Calculated properties

GaB₄N₅ (R3m), (101̄0) plane strained biaxially by -1% | GGA-PBEsol | electron effective mass: 0.46 m₀
cadmium indium aluminum oxide (CdInAlO₄) (R3m) | GGA-PBEsol | electron effective mass: 0.20 m₀
NaLaZr2O6 (I-42m) | GGA-PBE | electron effective mass: 1.23 m₀
K₂ClBr (R3̄m), (0001) plane strained biaxially by -0.5% | AM05 | electron effective mass: 0.41 m₀
cesium zinc chloride (CsZnCl₃) (R3̄m) | PW91 | electron effective mass: 0.47 m₀
PZT 50/50 (Imm2) | r²SCAN (remark: doubtful: the cell's symmetry or starting geometry may have kept it from a lower structure) | electron effective mass: 0.90 m₀
potassium lithium niobium oxide (KLiNb₂O₆) (R32) | GGA-PBE | electron effective mass: 0.50 m₀
CaB₂SnO₆ (R3̄) | LDA | electron effective mass: 0.70 m₀
Na₂GeS₃ (Cmc2₁), fixed Ag₂GeS₃ cell | GGA-PBEsol | electron effective mass: 1.06 m₀
tungsten molybdenum sulfide (WMo₃S₈) (P6̄m2), +1% biaxial strain in (0001), no Poisson relaxation | GFN1-xTB (tight binding) (remark: doubtful: it relaxed to a cell whose proportions differ from the given one's by over 8%) | electron effective mass: 0.84 m₀
Pb2PTaO6 (Amm2) | GGA-PBEsol | electron effective mass: 0.41 m₀
Ga₃PAs₂ (P3m1), [11̄00] axis strained uniaxially by -2% | optB88-vdW | electron effective mass: 0.07 m₀